Simulation summary

| formula | space group | theory | remark | result |
|---|---|---|---|---|
| Au3F8 | P21/c | r²SCAN+rVV10 | - | Curie–Weiss θ 1.3 K |
| Mg$_3$Rh$_4$Al | P4/mmm, tetragonal | r²SCAN | - | R at λ = 450 nm 51 %; R at λ = 550 nm 54 %; R at λ = 633 nm 58 %; R at λ = 650 nm 59 % |
| MnZr$_2$Se$_4$ | C2/m, monoclinic | r²SCAN | - | magnitude of the Zr quadrupole coupling constant 18.8 MHz; Zr NQR frequency ν$_{NQR}$ (highest line) 5.64 MHz |
| Mg$_5$ZrAg$_4$ | P4/mmm, tetragonal | r²SCAN | - | K$_0$ 70 GPa |
| SrLaPt2 | Amm2 | r²SCAN | - | bare intraband plasma frequency ħω_p 4.14 eV; smallest principal Drude plasma energy ħω_p 3.60 eV; lowest-energy plasmon 10.52 eV; solar absorptance of an opaque sample 52 %; visible light transmittance of a 10 nm film 28 %; width of the photon-energy range with hyperbolic dispersion 0.00 eV |
| Ba5In6 | P-6m2 | r²SCAN | - | average QTAIM charge of Ba 1.09 e; average QTAIM charge of In -0.91 e |
| Nb$_2$Pt$_9$Cu | P4/mmm, tetragonal | r²SCAN | metallic, and in good metals electrons carry most of the heat | B/G 2.60; longitudinal sound velocity 4.61 km/s; transverse sound velocity 2.33 km/s; mean sound speed 2.61 km/s; Debye temperature (Θ$_D$) 313 K; minimum lattice thermal conductivity 0.84 W/mK |
| W$_3$Te$_4$ | R$\bar{3}$, rhombohedral | r²SCAN+rVV10 | - | Fermi-level density of states 0.33 per eV per atom |
| Fr$_2$TlGaF$_6$ | Fm$\bar{3}$m, cubic | r²SCAN shifted to the HSE06 gap+SOC | - | long-wavelength refractive index 1.67; electronic contribution to the dielectric constant 2.79; 589 nm refractive index 1.69; Abbe number 44; threshold energy for direct absorption of 1 per micrometer 6.10 eV; calculated offset of the absorption onset above the band gap 0.36 eV |
| RbBa$_2$BiO | P4/mmm, tetragonal | r²SCAN+rVV10 shifted to the HSE06 gap | - | refractive index perpendicular to the c axis at 589 nm 3.20; refractive index along the c axis at 589 nm 3.34 |
| CuGa | Pnma, orthorhombic | r²SCAN | - | Cu 3d partial density of states at the Fermi level per eV per Cu atom 0.070; Ga 4s partial density of states at the Fermi level per eV per Ga atom 0.075; Ga 4p partial density of states at the Fermi level per eV per Ga atom 0.24 |
| C$_{12}$H$_{32}$CuLi$_2$O$_{18}$ | P1, triclinic | r²SCAN+rVV10 | - | N$_V$ (300 K) 5.9e+20 cm⁻³; energy offset ΔE to the next same-spin valence band 0.68 eV; ΔE to VB top of opposite spin 0.58 eV |
| Cs4RbNaAs2 | P-6m2 | r²SCAN+rVV10 | - | Cs 5p PDOS per atom integrated over occupied states 6.0; mean energy of the filled cesium 5p states measured from the valence band edge -10.02 eV; Rb 4p PDOS per atom integrated over occupied states 6.0; mean energy of the filled rubidium 4p states measured from the valence band edge -12.20 eV; As 4s PDOS per atom integrated over occupied states 1.8; mean energy of the filled arsenic 4s states measured from the valence band edge -8.55 eV |
| RbPdUS3 | Cmcm | r²SCAN+rVV10 | - | net magnetization 0.00 μB per atom |
| Li$_4$CoRuO$_6$ | C2, monoclinic | r²SCAN+U | - | calculated bandgap energy 1.51 eV |
| CaMg$_2$Ga$_6$ | Immm, orthorhombic | r²SCAN | - | elastic stiffness constant C$_{44}$ 40.4 GPa; elastic stiffness constant C$_{55}$ 23.9 GPa; elastic stiffness constant C$_{66}$ 36.9 GPa |